{"compound": "Mg3HgTe4", "space_group": "P-43m", "method": "RS-DDH+SOC", "theoretical VBM–CBM gap [eV]": 1.9}
{"compound": "PtPbBiO6", "space_group": "P312", "method": "vdW-DF3-opt2", "near-Fermi-level density of states (DOS, window half-width ≈ 0.2 eV) [states/eV per atom]": 0.358}
{"compound": "CaC2N2Se2", "space_group": "C2/c", "system": "+3.6% uniaxial strain along [010]", "method": "HSE", "theoretical VBM–CBM gap [eV]": 4.0}
{"compound": "MgCdS2", "space_group": "R-3m", "method": "r²SCAN", "volume per atom [Å³ per atom]": 24}